Calculated properties

## monoclinic SrAg₄PbO₄ in No. 5, +1.5% biaxial strain in the (010) plane
MACE-MPA-0 (machine-learned potential) results
energy relative to the unstrained cell: 2.014 meV/atom
mean in-plane stress, positive in tension: 1.140 GPa

## Ruddlesden–Popper Sr₃Ti₂O₇ in No. 139, +2% biaxial strain in the (001) plane, other dimensions held
PET-OMAD-S (machine-learned potential) results
energy relative to the unstrained cell: 10.51 meV/atom
mean in-plane stress, positive in tension: 6.234 GPa

## triclinic ordered ZrBr₁.₅Cl₂.₅ in No. 1, -1% biaxial strain in the (001) plane
DFT (LDA) results
energy relative to the unstrained cell: 0.588 meV/atom
mean in-plane stress, positive in tension: -0.365 GPa

## fluorite-type CoSi₂ in No. 225, +2% biaxial strain in the (001) plane, other dimensions held
SevenNet-l3i5 (machine-learned potential) results
energy relative to the unstrained cell: 11.19 meV/atom
mean in-plane stress, positive in tension: 6.591 GPa

## trigonal Sn₂GeTe₃ in No. 164, +2.4% uniaxial strain along [1-100]
DFT (PBE) results
energy relative to the unstrained cell: 3.123 meV/atom
uniaxial stress, positive in tension: 1.420 GPa

## trigonal InGaNAs in No. 156, -1% biaxial strain in the (11-20) plane
MACE-MPA-0 (machine-learned potential) results
energy relative to the unstrained cell: 1.486 meV/atom
mean in-plane stress, positive in tension: -1.231 GPa

## CaCeCuO4 in Aem2, +0.5% biaxial strain in the (001) plane
MACE-MPA-0 (machine-learned potential) results
energy relative to the unstrained cell: 0.335 meV/atom
mean in-plane stress, positive in tension: 0.816 GPa

## monoclinic AgCuS₂ in No. 14, +1.5% biaxial strain in the (001) plane
PET-OMat-S (machine-learned potential) results
remark: doubtful: it relaxed to a cell whose proportions differ from the given one's by over 8%
energy relative to the unstrained cell: 1.933 meV/atom
mean in-plane stress, positive in tension: 1.081 GPa

## cubic AgF in No. 221, +2% biaxial strain in the (001) plane, other dimensions held
DFT (PBE) results
energy relative to the unstrained cell: 4.417 meV/atom
mean in-plane stress, positive in tension: 2.929 GPa

## rhombohedral AsI₃ in No. 148, -1% uniaxial strain along [1-100]
rev-vdW-DF2 results
energy relative to the unstrained cell: 0.406 meV/atom
uniaxial stress, positive in tension: -0.326 GPa

## HfV4C3 in P63/mmc, +2% uniaxial strain along [0001], other dimensions held
PET-MAD-S 1.6 (machine-learned potential) results
energy relative to the unstrained cell: 4.780 meV/atom
uniaxial stress, positive in tension: 6.677 GPa

## tetragonal Ba₂ZrPbO₆ in No. 123, +1% biaxial strain in the (110) plane, other dimensions held
vdW-DF-C09 results
energy relative to the unstrained cell: 3.204 meV/atom
mean in-plane stress, positive in tension: 3.222 GPa

## InAl2N3 in Cmc21, -1.5% uniaxial strain along [001]
DFT (r2SCAN) results
energy relative to the unstrained cell: 2.032 meV/atom
uniaxial stress, positive in tension: -3.473 GPa

## orthorhombic Pt₅Al₃ in No. 55, +2.4% biaxial strain in the (001) plane
PET-OMat-S (machine-learned potential) results
energy relative to the unstrained cell: 10.50 meV/atom
mean in-plane stress, positive in tension: 4.507 GPa

## monoclinic Cd₂ZnS₃ in No. 5, +1% biaxial strain in the (001) plane
Stillinger-Weber (force field) results
energy relative to the unstrained cell: 1.651 meV/atom
mean in-plane stress, positive in tension: 1.144 GPa

## 2H-Ag, +3% biaxial strain in the (0001) plane
DFT (PBEsol) results
remark: doubtful
energy relative to the unstrained cell: 16.91 meV/atom

## monoclinic PdNi₃SiGe₃ in No. 6, +2.4% uniaxial strain along [100]
DFT (LDA) results
remark: doubtful
energy relative to the unstrained cell: 3.792 meV/atom

## orthorhombic ordered MoS₁.₅Se₀.₅ in No. 31, +3% biaxial strain in the (010) plane
GFN1-xTB (tight binding) results
remark: doubtful: it relaxed to a cell whose proportions differ from the given one's by over 8%
energy relative to the unstrained cell: 17.52 meV/atom
mean in-plane stress, positive in tension: 4.845 GPa

## orthorhombic ordered Ge₀.₅Si₀.₅O₂ in No. 65, +4.5% shear strain between [010] and [100]
SevenNet-0 (machine-learned potential) results
energy relative to the unstrained cell: 4.422 meV/atom
shear stress: 3.601 GPa

## Ti2AlN in P63/mmc, -1% biaxial strain in the (10-10) plane
SevenNet-0 (machine-learned potential) results
energy relative to the unstrained cell: 1.855 meV/atom
mean in-plane stress, positive in tension: -2.263 GPa

## tetragonal La₃TiAl₂O₉ in No. 123, -2% uniaxial strain along [110]
PET-OMat-S (machine-learned potential) results
energy relative to the unstrained cell: 4.036 meV/atom
uniaxial stress, positive in tension: -5.696 GPa

## tetragonal TaO₂F in No. 123, -1.2% uniaxial strain along [001]
PET-MAD-S 1.6 (machine-learned potential) results
energy relative to the unstrained cell: 2.393 meV/atom
uniaxial stress, positive in tension: -4.284 GPa

## orthorhombic InGaSTe in No. 31, +3% uniaxial strain along [100], other dimensions held
PET-OMAD-S (machine-learned potential) results
energy relative to the unstrained cell: 4.308 meV/atom
uniaxial stress, positive in tension: 1.761 GPa

## orthorhombic BaSrZr₂O₆ in No. 38, +3% biaxial strain in the (010) plane, other dimensions held
rigid-ion Morse (force field) results
remark: doubtful
energy relative to the unstrained cell: 31.64 meV/atom
mean in-plane stress, positive in tension: 10.70 GPa

## tetragonal TaRu, +1% biaxial strain in the (001) plane
MACE-MPA-0 (machine-learned potential) results
energy relative to the unstrained cell: 3.291 meV/atom
mean in-plane stress, positive in tension: 3.111 GPa

## InGaAlN3 in Cm, +2.4% uniaxial strain along [100], other dimensions held
PET-MAD-S 1.6 (machine-learned potential) results
energy relative to the unstrained cell: 6.823 meV/atom
uniaxial stress, positive in tension: 7.339 GPa

## hexagonal Lu₃CuS₃Te₂ in No. 189, +3% biaxial strain in the (10-10) plane
DFT (LDA) results
energy relative to the unstrained cell: 6.297 meV/atom
mean in-plane stress, positive in tension: 1.054 GPa

## monoclinic ordered CdS₀.₅Te₀.₅ in No. 8, +1% biaxial strain in the (010) plane
PET-OMAD-S+D3(BJ) (machine-learned potential) results
energy relative to the unstrained cell: 1.457 meV/atom
mean in-plane stress, positive in tension: 0.784 GPa

## rock-salt PbSe, +2% biaxial strain in the (111) plane
PET-OMAD-S (machine-learned potential) results
energy relative to the unstrained cell: 3.333 meV/atom
mean in-plane stress, positive in tension: 0.932 GPa

## Cd2SSe in P-6m2, +2.4% biaxial strain in the (0001) plane, other dimensions held
DFT (r2SCAN) results
energy relative to the unstrained cell: 11.34 meV/atom
mean in-plane stress, positive in tension: 3.582 GPa

## rhombohedral ordered PbTe₀.₅S₀.₅ in No. 166, +1.5% biaxial strain in the (0001) plane
PET-OMat-S (machine-learned potential) results
energy relative to the unstrained cell: 2.467 meV/atom
mean in-plane stress, positive in tension: 0.877 GPa

## Co4HfZrSi4 in P4/mmm, +1.2% uniaxial strain along [110]
PET-OMat-S (machine-learned potential) results
energy relative to the unstrained cell: 1.652 meV/atom
uniaxial stress, positive in tension: 3.240 GPa